Calculated properties

When V3Co2Ga2 in R-3m is calculated with DFT (PBEsol), the average DOS within approximately ±0.4 eV of the Fermi level is 0.993 states/eV per atom, the spin polarization near the Fermi level is 15.98 % and the max. atomic spin moment m_s is 0.661 μ_B.
When Nb substituting for V in Sc2VNi9 in P4/mmm (1 in 4) is calculated with HSE06 hybrid DFT, the average DOS within approximately ±0.4 eV of the Fermi level is 0.311 states/eV per atom.
When VSn2 in P6422 is calculated with DFT-LDA (remark: doubtful: it includes the strain energy of another functional's geometry), the heat of formation is 0.08 eV atom⁻¹.
We ran DFT-LDA on the (101̄0) facet of Ti₃AsSe₃ in P6₃/m (slab thickness = 8.5 Å) and found that its average DOS within approximately ±0.2 eV of the Fermi level is 0.588 states/eV per atom.
We ran WC on the (010) facet of Co₅NiGa₆ in Cmmm (slab thickness = 18.1 Å) and found that its average DOS within approximately ±0.2 eV of the Fermi level is 0.629 states/eV per atom, its spin polarization near the Fermi level is 6.44 % and its max. atomic spin moment m_s is 0.163 μ_B.
When Pb₆S₂TeSe₃ in C2 is calculated with r2SCAN meta-GGA, the heat of formation is -0.63 eV atom⁻¹.
We ran HSE06 hybrid DFT on the (100) surface of Sr2Cu2CoO2Se2 in I4/mmm (5.8 Å film) (remark: doubtful: the run may have ended in a false, metastable or unconverged electronic or spin state) and found that its total magnetic moment per atom is 0.26 μB per atom.
When Cs3Li3As2 in R-3m is calculated with DSH, the computed largest spacing between adjacent energy levels near the Fermi level is 2.156 eV and the computed occupied-unoccupied gap is 2.156 eV.
When a neutral Ti vacancy defect (VTi) in K₂Ag₂TiSe₄ in C222 (36-atom supercell) is calculated with DD-RSH-CAM (remark: doubtful: the moment doesn't fit the electron count, so bands are partly filled on this k-mesh), the computed largest spacing between adjacent energy levels near the Fermi level is 1.474 eV, the computed occupied-unoccupied gap is 0.000 eV, the total spin magnetic moment of the cell is 3.5 μ_B and the max. atomic spin moment m_s is 0.467 μ_B.
We ran r2SCAN meta-GGA on Ni₂AlB₂ in P2/m and found that its atomic volume is 9.1 Å³/atom.
We ran DFT-LDA on the (100) facet of PtTe₅ in P2/m (slab thickness = 10.2 Å) and found that its work function φ is 4.90 eV.
We ran r2SCAN meta-GGA on LaYSc2O6 in Pmn21 and found that its heat of formation is -3.85 eV atom⁻¹.
We ran LDA (VWN) on the (110) surface of Ag4Zn5Al in P4/mmm (7.9 Å film) and found that its average DOS within approximately ±0.2 eV of the Fermi level is 0.333 states/eV per atom.
When the (10-11) surface of Y4Zr3O12 in R-3 (9.6 Å film) is calculated with r2SCAN meta-GGA, the valence band maximum below the vacuum level is 5.56 eV.
When the (101) surface of SrRuGa in P4/nmm (7.5 Å film) is calculated with DFT (PBEsol), the work function φ is 3.72 eV.
We ran SevenNet-l3i5 (machine-learned potential) on the (100) surface of Mg3ZnO4 in P4/nmm (6.0 Å film) and found that its surface formation energy is 1.78 J m-2.
We ran HISS on the (112̄0) facet of Ti₂Cr₂C₃N in R3̄m (slab thickness = 4.4 Å) (remark: doubtful: it includes the strain energy of another functional's geometry) and found that its surface formation energy is 3.01 J m-2.
We ran HSE06 hybrid DFT on Hg incorporated on the Zn sublattice (HgZn) in Nb₃Zn in Pm3̄n (1 in every 8 substituted) and found that its average DOS within approximately ±0.4 eV of the Fermi level is 0.935 states/eV per atom.
We ran HSE06 hybrid DFT on Sc incorporated on the Hf sublattice (ScHf) in HfNi₂Cu in I4/mmm (1 in every 8 substituted) and found that its average DOS within approximately ±0.4 eV of the Fermi level is 0.303 states/eV per atom.
We ran r2SCAN meta-GGA on Ba incorporated on the K sublattice (BaK) in K₂Ag₂GeS₄ in Fddd (1 in every 8 substituted) and found that its unit cell dimension a is 6.325 angstrom, its unit cell dimension b is 13.33 angstrom, its unit-cell edge length c is 21.39 angstrom, its ⟨d_NN⟩ (dopant site, 17-fold coordination) is 3.760 angstrom and its relative variation of the volume per atom is 0.284 %.
When a neutral K vacancy defect (VK) in Cs₃KS₂ in P4̄m2 (24-atom supercell) is calculated with TASK, the total spin magnetic moment of the cell is 1 μ_B and the max. atomic spin moment m_s is 0.097 μ_B.
When Hf incorporated on the Cd sublattice (HfCd) in CdAs₂ in I4₁22 (1 in every 8 substituted) is calculated with DFT (PBEsol) (remark: doubtful), the total spin magnetic moment of the cell is 0.145 μ_B and the max. atomic spin moment m_s is 0.042 μ_B.
When the (100) facet of LiFeCl₄ in I4̄ (slab thickness = 8.4 Å) is calculated with HSE06 hybrid DFT, the total magnetic moment per atom is 0.83 μB per atom.
When CoPdNi2 in I-4m2 is calculated with HSE06 hybrid DFT (remark: doubtful: the cells may be in different spin or electronic states, so their differences needn't come from the stated change), the average DOS within approximately ±0.2 eV of the Fermi level is 0.368 states/eV per atom, the spin polarization near the Fermi level is -47.04 % and the max. atomic spin moment m_s is 2.302 μ_B.
We ran r2SCAN meta-GGA on a neutral Ga vacancy defect (VGa) in TiIr₄Zn₂Ga in P4/mmm (32-atom supercell) and found that its average outward displacement of the defect's nearest neighbors is 0.001 angstrom and its maximum host-atom displacement Δr_max is 0.068 angstrom.
We ran DFT (PBEsol) on Ca₃Ag₇Zn₂ in R3̄m and found that its average DOS within approximately ±0.4 eV of the Fermi level is 0.467 states/eV per atom, its Hill shear modulus is 21.54 GPa, its Hill-averaged Young's modulus is 58.85 GPa, its single-crystal elastic constant C11 is 98.39 GPa, its single-crystal elastic constant C12 is 60.29 GPa and its single-crystal elastic constant C13 is 57.44 GPa.
We ran r2SCAN+rVV10 on an isolated sheet of AgInP₂Se₆ in P3̄1c (1L) and found that its electron affinity is 4.27 eV.
When ZnGaAlS₄ in I4̄ is calculated with r2SCAN meta-GGA, the unit cell dimension a is 5.306 angstrom and the unit-cell edge length c is 10.39 angstrom.
When a neutral La vacancy defect (VLa) in hexagonal LaBr₃ in P6₃/m (24-atom supercell) is calculated with r2SCAN meta-GGA, the total spin magnetic moment of the cell is 3 μ_B and the max. atomic spin moment m_s is 0.303 μ_B.
When the (11-20) surface of Pd2AsTe in P-6m2 (6.0 Å film) is calculated with r2SCAN meta-GGA, the work function φ is 4.92 eV.
We ran DFT (PBEsol) on a neutral F interstitial defect (Fᵢ) in ScVO₃ in Pnma (40-atom cell, chemical potentials of the pure elements) and found that its formation energy is -1.48 eV.
We ran r2SCAN+D3(BJ) on an isolated sheet of Bi₂Te₃ in Pnma (1L) and found that its electron affinity is 4.08 eV. When Bi2Te3 (R-3m) is measured, the electron affinity is 5.2 eV.